Computed values

Compound, Space group, System, Method, Remark, Result
Si2CN4, Aea2, Ir on C's site, r2SCAN meta-GGA, the spin is unsure, number of unpaired electrons (q = +2) 1; number of unpaired electrons (q = +1) 0.0; number of unpaired electrons (q = 0) 1; number of unpaired electrons (q = -1) 0.0; number of unpaired electrons (q = -2) 1; number of unpaired electrons (q = -4) 1
zinc-blende AlP, F-43m, B on P's site, r2SCAN meta-GGA, the spin is unsure, "number of unpaired electrons (q = +1) 1; local magnetic moment on the B atom in charge state +1, within its PAW sphere 0.24 μB"